First-principles data

Y5TeSe4 in No. 12; r²SCAN+rVV10; imaginary part of the interband dielectric function at 3 eV: 1.6; imaginary part of the interband dielectric function at 5 eV: 6.1
VNiSe4 in No. 10; HSE06; calculated energy band gap: 0.0 eV
Sc8Ge3Se4S in No. 166; r2SCAN; ⟨q_Bader⟩(Sc): 1.63 e; ⟨q_Bader⟩(Ge): -1.91 e; ⟨q_Bader⟩(Se): -1.44 e; ⟨q_Bader⟩(S): -1.54 e
Sc3Na4AsS8 in No. 166; r²SCAN shifted to the HSE06 gap; RI (long-wavelength limit): 2.55; ε_∞: 6.52; n(589 nm): 2.79; long-wavelength birefringence: 0.283; birefringence (λ = 589 nm): 0.430; Abbe number: 7.3
AgCd3Hf3F20 in P63/m; r²SCAN shifted to the HSE06 gap; ordinary refractive index at 589 nm: 1.52; refractive index along the c axis at 589 nm: 2.14
Au2RhMg3Y3 in No. 189; r2SCAN; volume-normalised absorption cross-section of a small spherical particle in water over 400–700 nm: 25 μm²/μm³; volume-normalised absorption cross-section of a small spherical particle in water over 700–1350 nm: 6.5 μm²/μm³
CrIn2F6 in No. 2; r²SCAN+U; electric field gradient V_zz at In: -22.9 ×10²¹ V/m²; EFG asymmetry (In): 0.31; absolute value of the nuclear quadrupole coupling constant of indium: 428 MHz; highest-frequency In NQR line: 70.8 MHz; electric field gradient V_zz at Cr: -3.69 ×10²¹ V/m²; EFG asymmetry (Cr): 0.57
Sn3BrF5 in No. 14; r2SCAN; n(F 2p) per atom summed over filled states: 5.6; occupied F 2p band centre relative to the VBM: -4.65 eV
SrCa2SnSe4 in P2/m; HSE06; calculated energy band gap: 2.3 eV
Al4ZnZr5 in No. 123; r2SCAN; DOS at E_F: 0.76 per eV per atom
YCr4Fe8 in I4/mmm; r2SCAN; cell volume per atom: 13 Å^3/atom
Sn2PdLa5 in No. 55; r2SCAN; avg. Bader vol. (La): 27.5 Å3; avg. Bader vol. (Pd): 36.1 Å3; avg. Bader vol. (Sn): 43.4 Å3